Computed values

[PBEsol ΔSCF on r²SCAN+rVV10 geometries] F–Si(100)(2×1) with one Si–F bond per dimer atom, Zr atom (bonded to 4 Cl, and to 2 F of the surface) of intact adsorbed ZrCl4, adsorption density 0.85 nm⁻² (remark: not checked against measurements; at best metastable, as a reacted form is lower; less sure, as electrons probably drifted into a level that the hole pulls down; less sure for a transition metal in a compound): ΔE_B(Zr 3d5/2) relative to Zr bound to 4 Cl in ZrCl4(g) = -1.03 eV
[PBE0-D3(BJ) on r²SCAN+rVV10 geometries] glassy La2Hf2O7, reaction La-O + HF → La-F + H-O of one molecule with one La-O bond, at one 2.28 Å bond selected for low product energy, attacked La coordinated by 7 O, leaving O by 3 La, La–O–La angles of 91° and 147° to the breaking bond (remark: a learned potential made the glass): theoretical Γ-point band gap of the cell before the molecule is introduced = 6.05 eV
[transition-state theory with Eckart tunneling on PW6B95-D3(BJ)//ωB97X-D3(BJ)] gas-phase reaction Ta(CH3)3ClI + HI → Ta(CH3)3I2 + HCl (remark: the same calculation in ωB97M-V missed its lab check on rates): log10 of the bimolecular rate constant in cm³/(molecule·s) at 100 °C (high-pressure limit) = -22.1, log10 of the bimolecular rate constant in cm³/(molecule·s) at 200 °C (high-pressure limit) = -20.4, log10 of the bimolecular rate constant in cm³/(molecule·s) at 300 °C (high-pressure limit) = -19.2, log10 of the bimolecular rate constant in cm³/(molecule·s) at 400 °C (high-pressure limit) = -18.3
[r²SCAN molecular dynamics] HCl/Ge(100) at a coverage of 6.3 HCl per nm² (starting from the clean p(2×2) buckled-dimer surface), recoil ejection of GeHCl2 from the surface, single trajectory, recoil energy 3.146 eV, whole GeHCl2 group kicked along the outward surface normal, 1 Ge–Ge bond to the surface, group's Ge atom 1.80 Å below the topmost atom, 1.28 nm² cell, 0 K: peak force opposing GeHCl2 ejection = 1.58 eV/Å, upward displacement of the GeHCl2 at maximum restoring force = 0.850 angstrom, off-normal angle of the GeHCl2 trajectory as it gets clear of the surface = 49 °, lateral kinetic energy of GeHCl2 as it clears the surface = 0.06 eV, kinetic energy of GeHCl2 in its center-of-mass frame as it clears the surface = 0.05 eV, kinetic energy E_k of the slab as the GeHCl2 comes free of the surface = 0.27 eV
[PBEsol on HSE06 geometries] α-Al2O3, Al-site Zn next to Al-site Zn (Zn(Al)–Zn(Al)), q = -1, S = 1/2, approximately C1 symmetry (remark: HSE06, which gave the structure, may spread the hole too far): spin population summed over all Al atoms = 0.00 electrons, spin population summed over all O atoms = 0.84 electrons, spin population summed over all Zn atoms = 0.16 electrons
[transition-state theory with Eckart tunneling on ωB97M-V//ωB97X-D3(BJ)] gas-phase ligand exchange TaH3Cp2 + AlCl3 → TaH2Cp2Cl + AlHCl2 (remark: not checked against measurements; overstated, as the saddle lies below the reactants; the pair may be trapped as a complex): log10 P_rxn (per collision, T = 100 °C, high-pressure limit) = -7.7, log10 P_rxn (per collision, T = 200 °C, high-pressure limit) = -6.5, log10 P_rxn (per collision, T = 300 °C, high-pressure limit) = -6.4, log10 P_rxn (per collision, T = 400 °C, high-pressure limit) = -6.3
[optB88-vdW on rev-vdW-DF2 geometries] bare NiAl(110), ordered monolayer of the carboxylic acid C7H5F9O2 (R-COOH → RCOO* + ½ H2, R = 1H,1H,2H,2H-perfluorohexyl), 2.89 molecules per nm², 1 per cell (remark: not checked against measurements; noisy by about 0.05 eV): Φ_bare = 4.89 eV
[r²SCAN] niobium carbide (NbC) in No. 225, fully relaxed (110)[1-10] shear deformation: E_strain at shear strain γ = 1.4% = 1.9 meV per atom, E_strain at shear strain γ = 3.5% = 11.7 meV per atom, E_strain at shear strain γ = 7% = 45.5 meV per atom
[transition-state theory on HSE06-D3(BJ)//r²SCAN+rVV10] β-Si3N4(0001) surface with 6.0 F atoms and 6.0 NH groups per nm², etch step (*N)SiF3 + H2O(g) → *NH + SiF3(OH)(g) (H2O breaking the last Si-N back bond; once the site has reacted with 2 HF), in-plane cell area of 1.50 nm² (remark: r2SCAN+rVV10 missed its lab check on barriers): log10 of the rate of passage through the TS in s⁻¹ per free site from the gas-phase reactant at 1 Torr and 25 °C = -16.0, log10 of the rate of passage through the TS in s⁻¹ per free site from the gas-phase reactant at 1 Torr and 250 °C = -8.4, log10 of the rate of passage through the TS in s⁻¹ per free site from the gas-phase reactant at 1 Torr and 600 °C = -4.3, log₁₀[k(25 °C)/s⁻¹] for reaction from the adsorbed complex = -13.1, log₁₀[k(250 °C)/s⁻¹] for reaction from the adsorbed complex = -2.9, log₁₀[k(600 °C)/s⁻¹] for reaction from the adsorbed complex = 2.6
[HSE06 on r²SCAN geometries] amorphous ternary oxide containing indium and gallium in a mole ratio of 2 to 1, In atom (bonded to 6 O; 3.16 Å from the defect) at an O vacancy holding one H (charge +1; as H on metal; the missing O was bonded to 2 In and 1 Ga; nearest metals Ga at 1.9 Å, In at 2.3 Å, In at 2.6 Å, In at 3.2 Å and In at 3.4 Å) (remark: such values missed their lab check, which had only other elements; a learned potential made the glass): ¹¹⁵In NQCC (C_Q) = 317 MHz
[ωB97M-V/SMD//B3LYP-D4 with 12 explicit outer waters] aqueous [Ce(C7H4O3)(H2O)6]⁺, square antiprismatic, doublet, ligand bound by 1 carboxyl O and 1 phenolic O; ligand, in any protonation state: salicylate: total outer-water charge (IAO) = 0.36 e
[ωB97M-V/SMD//B3LYP-D4 with no outer waters] [Ce(C2H4NO2)(H2O)6]2+ (solvent: water), dodecahedral, doublet, ligand bound by 1 O on N and 1 carbonyl O, protonated at amide N; ligand, in any protonation state: acetohydroxamate: IAO charge on Ce = 1.46 e, intrinsic atomic orbital charge on the acetohydroxamate ligand = -0.41 e, IAO charge per coordinated H2O (avg.) = 0.16 e, q_IAO(most positive H) = 0.429 e, net spin population (α − β) on Ce = 1.01